[r2SCAN+rVV10] C₁₄H₁₂ClNO₂S [P1̄]: C 2p electron count per atom (filled states) = 2.7, band center ε_2p − E_VBM of occupied C states = -5.16 eV, H 1s electron count per atom (filled states) = 0.6, band center ε_1s − E_VBM of occupied H states = -6.34 eV, O 2p electron count per atom (filled states) = 4.7, band center ε_2p − E_VBM of occupied O states = -4.61 eV
[r²SCAN] FrSO₃F [P2₁/c]: S 3p electron count per atom (filled states) = 1.3, band center ε_3p − E_VBM of occupied S states = -5.79 eV, O 2p electron count per atom (filled states) = 4.9, band center ε_2p − E_VBM of occupied O states = -2.45 eV, F 2p electron count per atom (filled states) = 5.5, band center ε_2p − E_VBM of occupied F states = -4.64 eV
[r²SCAN] MgTaCoRu [F4̄3m]: Ta 5d electron count per atom (filled states) = 4.0, occupied Ta 5d band center relative to the Fermi level = -2.82 eV, Co 3d electron count per atom (filled states) = 7.9, occupied Co 3d band center relative to the Fermi level = -1.86 eV, Ru 4d electron count per atom (filled states) = 7.6, occupied Ru 4d band center relative to the Fermi level = -2.62 eV
[r²SCAN] Ba₃Ni₇Al₂ [R3̄m]: Ba 5p electron count per atom (filled states) = 5.9, occupied Ba 5p band center relative to the Fermi level = -13.57 eV, Ni 3d electron count per atom (filled states) = 9.0, occupied Ni 3d band center relative to the Fermi level = -1.61 eV, Al 3p electron count per atom (filled states) = 2.6, occupied Al 3p band center relative to the Fermi level = -2.81 eV
[r²SCAN] YCrB4-type TmAlB₄: Tm 5d electron count per atom (filled states) = 2.1, occupied Tm 5d band center relative to the Fermi level = -4.56 eV, Al 3p electron count per atom (filled states) = 1.5, occupied Al 3p band center relative to the Fermi level = -7.04 eV, B 2p electron count per atom (filled states) = 2.6, occupied B 2p band center relative to the Fermi level = -5.01 eV
[r²SCAN] YPdSb2 [P4/nmm]: Sb 5p electron count per atom (filled states) = 3.5, occupied Sb 5p band center relative to the Fermi level = -3.19 eV
[r²SCAN] CdRuTeO₆ [P3̄1c]: Cd 4d electron count per atom (filled states) = 9.9, band center ε_4d − E_VBM of occupied Cd states = -7.60 eV, Ru 4d electron count per atom (filled states) = 5.8, band center ε_4d − E_VBM of occupied Ru states = -3.70 eV, Te 5s electron count per atom (filled states) = 0.8, band center ε_5s − E_VBM of occupied Te states = -10.66 eV
[r²SCAN] NbPd2Zn3 [P4/mmm]: Nb 4d electron count per atom (filled states) = 4.8, occupied Nb 4d band center relative to the Fermi level = -1.86 eV, Pd 4d electron count per atom (filled states) = 9.6, occupied Pd 4d band center relative to the Fermi level = -3.19 eV, Zn 3d electron count per atom (filled states) = 10, occupied Zn 3d band center relative to the Fermi level = -7.30 eV
[r2SCAN+U] Sr₂Cu(BO₃)₂ [C2/m]: Cu 3d electron count per atom (filled states) = 9.2, band center ε_3d − E_VBM of occupied Cu states = -3.45 eV, B 2p electron count per atom (filled states) = 1.0, band center ε_2p − E_VBM of occupied B states = -4.37 eV, O 2p electron count per atom (filled states) = 5.1, band center ε_2p − E_VBM of occupied O states = -2.71 eV
[r2SCAN+U] EuCuO2 [R-3m]: Eu 5d electron count per atom (filled states) = 1.2, occupied Eu 5d band center relative to the Fermi level = -3.52 eV, Eu 4f electron count per atom (filled states) = 6.3, occupied Eu 4f band center relative to the Fermi level = -1.39 eV, Cu 3d electron count per atom (filled states) = 9.6, occupied Cu 3d band center relative to the Fermi level = -2.45 eV
[r²SCAN] YZnGe [P6₃/mmc]: Ge 4p electron count per atom (filled states) = 3.6, occupied Ge 4p band center relative to the Fermi level = -2.87 eV
[r²SCAN] LaCo₂In₉ [P6/mmm]: La 5d electron count per atom (filled states) = 1.9, occupied La 5d band center relative to the Fermi level = -2.07 eV, La 4f electron count per atom (filled states) = 0.2, occupied La 4f band center relative to the Fermi level = -1.16 eV, Co 3d electron count per atom (filled states) = 8.0, occupied Co 3d band center relative to the Fermi level = -1.77 eV
[r²SCAN] SrIrGaSn [R3m]: Ir 5d electron count per atom (filled states) = 8.3, occupied Ir 5d band center relative to the Fermi level = -2.45 eV, Ga 4s electron count per atom (filled states) = 1.3, occupied Ga 4s band center relative to the Fermi level = -6.57 eV, Ga 4p electron count per atom (filled states) = 2.3, occupied Ga 4p band center relative to the Fermi level = -3.07 eV
[r²SCAN] BaH₂TeO₂F₄ [Pmn2₁]: Te 5p electron count per atom (filled states) = 1.7, band center ε_5p − E_VBM of occupied Te states = -4.44 eV, O 2p electron count per atom (filled states) = 5.0, band center ε_2p − E_VBM of occupied O states = -2.96 eV, F 2p electron count per atom (filled states) = 5.7, band center ε_2p − E_VBM of occupied F states = -2.60 eV
[r2SCAN+rVV10] AlI4 [P-1]: Al 3p electron count per atom (filled states) = 1.7, I 5p electron count per atom (filled states) = 5.2, band center ε_5p − E_VBM of occupied I states = -1.95 eV
[r²SCAN] Hf₂ZrPd₄As₄ [Pm]: As 4s electron count per atom (filled states) = 1.5, occupied As 4s band center relative to the Fermi level = -12.06 eV, As 4p electron count per atom (filled states) = 3.7, occupied As 4p band center relative to the Fermi level = -4.15 eV